Simulation summary

We ran r²SCAN+rVV10 on P-4m2 CdZnTe2(100) [zincblende (110)] on I-42d ZnSnSb2(110) and found that its work of separation (WoS) is 1.00 J/m², its shortest cross-interface distance d_min is 2.59 Å and its interface dipole is 0.06 eV.
When Ir3Si on amorphous Al2O3 is calculated with DFT (r2SCAN) (remark: a learned potential made the glass), the workfunction of the detached gate metal is 5.008 eV and the work per unit area to separate the interface without relaxation is 1.429 J/m².
When Pnma CaMnO3(001) on Fm-3m CeO2(110) is calculated with r²SCAN+rVV10, the work of interfacial separation is 1.22 J/m², the shortest film–substrate distance is 2.38 Å and the interface dipole is 0.94 eV.
We ran r²SCAN+rVV10 with HSE06 band edges on PdTe2(0001) [P-3m1] on NiBr2(0001) [R-3m] (remark: this method failed a lab check: a barrier's change between two metals on one substrate) and found that its E_c − E_F at the interface is 1.14 eV and its E_F − E_v at the interface is 2.14 eV.